Calculated properties

With r²SCAN, we obtain for ZnO (P63mc) at a doping level of 2.6×10²¹ cm⁻³ (6.25% substitution of Zn by Ta) (periodic array of neutral dopants, at the undoped r2SCAN lattice, site symmetry 1, no spin-orbit coupling) (remark: not checked against measurements; the host is distorted throughout the cell; another form is close in energy, and other methods may prefer it; its carriers are neither clearly free nor bound; the conduction band edge is ill-defined) a conduction band edge shift ΔEc on doping (lowest split level) of -0.615 eV, a fraction of conduction-band-edge spectral weight in the lowest of the split levels of 60 %, a dopant-induced shift of the second-lowest CBM sublevel of 1.254 eV and a CB-edge spectral weight in the 2nd-lowest split level of 25 %.
Calculations on a free-standing [110] nanowire (d = 0.56 nm) of Al3Hf (I4/mmm) (D022 structure, 8 atoms per repeat, as Al6Hf2) with r²SCAN yield a fraction of bulk bonds broken in the ideal cut (bond cutoff 3.33 Å) of 46 % and a ratio of undercoordinated to total atoms Nuc/N_tot for the ideal bulk truncation of 100 %.
Calculations on polar orthorhombic HfO2 (space group 29) with cation-site Lu at 6.25% and compensating O vacancies on 1.56% of the O sublattice ((111) film at 0% biaxial strain, one quasi-random Hf30Lu2O63 cell, lowest unconstrained path found for polarization reversal in 32 formula units) with LDA (remark: not checked against measurements) yield a polarisation switching barrier of 46.6 meV per formula unit.
Calculations on one additional N atom incorporated in an amorphous Ta75Si25 matrix (in one cell, at the most stable site, with nearby atoms Ta 2.12, Ta 2.13, Ta 2.16, Ta 2.17, Ta 2.25, Ta 2.38 Å away) with r²SCAN (remark: a most stable site has a host atom moved to another place, and a lower one may have been missed; a learned potential made the glass) yield a N Bader charge of -1.74 e, an approximate partial atomic volume of nitrogen of 2.2 Å³ and a maximum atomic displacement in the host (occurring for Si) of 1.74 angstrom.
Calculations on an In atom (bonded to 5 O; 3.51 Å from the defect) at an O vacancy holding two H (charge +2; as one H on metal and a hydroxyl; the missing O was bonded to 2 In and 2 Ga; nearest metals Ga at 1.8 Å, In at 2.4 Å, Ga at 2.4 Å, In at 2.4 Å and Ga at 3.4 Å) in amorphous In-Ga mixed oxide with a molar In-to-Ga ratio of 3:1 with LAK on r2SCAN geometries (remark: such values missed their lab check, which had only other elements; a learned potential made the glass) yield a C_Q (e²qQ/h) of ¹¹⁵In of -240 MHz.
With r2SCAN+rVV10, we obtain for Ti-alloyed polar Pca2₁ Hf0.5Zr0.5O2 with Ti on 12.5% of cation sites ((001) film at -2% biaxial strain, one quasi-random Hf14Zr14Ti4O64 cell, uniform polarization reversal through the tetragonal structure) a mean anion shift relative to the cation sublattice of 0.613 angstrom and an effective charge per anion over the polarization reversal path of -2.04 e.
With harmonic transition-state theory on RPBE//rev-vdW-DF2, we obtain for the reaction HCOOH* → COOH* + H* on Mo(321) precovered with 9.0 CO per nm² (1.11 nm² cell) (remark: the layer has a lower arrangement that the search missed; the layer rearranges into a higher form than its reference, and a lower one may exist; the search may have missed a lower arrangement of the layer; any barrier to entering the layer is left out) a log10(reaction probability per collision from the gas) at 300 °C, site blocking by the layer ignored of -7.3.
Calculations on the aqueous reaction HF + SiF3(AsH2) → SiF4 + AsH3 (undissociated molecules at 1 mol/L in pure water, no explicit solvent) with PBE0-D3(BJ)/SMD//B3LYP-D4 (remark: checked against only a few measurements; the continuum hydrates HF too weakly) yield a ΔG_rxn at 25 °C of -80.8 kJ mol⁻¹.
With r²SCAN, we obtain for the hcp Ru(0001) / 7 atomic planes of N-terminated rock-salt TaN(111) / hcp Ru(0001) junction (listed from the bottom up, matched at 4:3:4 surface cells, strained by up to 0.3%, each crystal's close-packed rows turned from the last one's by 30° then 30°) (remark: an idealized interface; a layer is distorted or partly rebuilt) a lower ruthenium net Bader charge per unit area of -4.1 e/nm², a net sheet charge density of the TaN (Bader partitioning) of 8.2 e/nm² and an upper ruthenium net Bader charge per unit area of -4.1 e/nm².
With r2SCAN ΔSCF on r2SCAN+rVV10 geometries, we obtain for an F atom (bonded to 2 Hf of the surface; F-surface Hf 2.11 to 2.12 Å) of reacted hexafluorobutadiene (split into C4F4 (on Hf and O) and 2 × F (on Hf)) on clean monoclinic HfO2(001) surface (coverage 0.95 per nm²) (remark: not checked against measurements; the surface is metastable, as it has a lower form; other products may be lower) a F 1s core-electron binding-energy shift relative to molecular C4F6 in the gas phase, F bound to C at 1.35 Å of -2.98 eV, an initial-state part of the F 1s shift (relative to F bonded to C in gaseous C4F6, F-C 1.35 Å) of -1.12 eV and a final-state (screening) part of the F 1s shift (relative to F bonded to C in gaseous C4F6, F-C 1.35 Å) of -1.86 eV.
With rev-vdW-DF2, we obtain for Al(C2H5)3* → Al(C2H5)2* + C2H5* on Cl-precovered, Al-terminated Al3Ta(110) (7.2 Cl/nm²) (1.4 nm² cell) (remark: this method missed its lab check on clean surfaces' barriers; the barrier may be far too high, as the path may not begin at the reactant's lowest pose; the surface itself rearranges; counts from the reactant's rearranged layer; the top may be too high, as its layer is in a higher form than the reactant's; may include a further rebuilding of the surface; it binds differently on the clean surface; the clean surface's value is doubtful) a change in apparent activation energy relative to the clean surface, both measured from the gas phase of 1.15 eV.
Calculations on a substitutional Ni impurity at the Al site in α-Al2O3 (charge -1, spin 1, about C3 symmetry, nucleus: Al with 6 O at 1.82 to 1.98 Å, 3.52 Å from the atom with the most spin, mean of 3 alike) with HSE06 yield an aluminum-27 nuclear quadrupole coupling eQV_zz/h of -3.49 MHz, an EFG asymmetry parameter η of 0.73, a net spin within the atom's Voronoi cell of 0.002 electrons and an atomic p spin population ρp (PAW sphere) of 0.001 electrons.
With ωB97X-D3(BJ), we obtain for an intermediate species in the vapor-phase ligand exchange of ScBr3 with TiCl4 producing ScBr2Cl and TiBrCl3 (singlet, with both the old and the new bonds) a Ti–Br distance (bond formed in the reaction) of 2.54 angstrom and a Mayer bond order of the Ti–Br bond formed in the reaction of 0.69.
With HSE06//r2SCAN+rVV10, we obtain for the reaction Cl(g) → Cl(surface) on pristine p(2×2)-reconstructed Si0.5Ge0.5(100) slab with tilted dimers after Cl adsorption at 9.8 per nm² (1.23 nm² cell) (remark: r2SCAN+rVV10 missed its lab check on metals; a rebuilt layer, which a real surface needn't reach; one random arrangement of the alloy) a ΔEr averaged over coverage from 0 to this value of -3.32 eV.
With HSE06 ΔSCF on r2SCAN+rVV10 geometries, we obtain for a surface Zn atom (bonded to 2 S, and to O of the adsorbate; 0.4 Å below the adsorbate-free surface's top heavy atom; one of 2 alike) beside reacted O3 (split into 3 × O (on S and Zn)) on bare zinc-blende ZnS(110) (coverage 0.82 per nm²) (remark: its lab check passed, but had no case like this; other products may be lower) a zinc 2p3/2 core-electron binding energy shift (ΔCEBE) from the same level in the substrate of 0.06 eV.
With rev-vdW-DF2, we obtain for SiH3 adsorbed on Si-terminated tetragonal MoSi2(112) precovered with 3.6 (Cp) per nm² (1.65 nm² cell) (remark: this method missed its lab check on clean surfaces; the layer rearranges into a higher form than its reference, and a lower one may exist; the search may have missed a lower arrangement of the layer; the clean surface's cell may differ in width) a ΔΔE_ads vs. clean surface (positive = weaker binding) of 0.55 eV.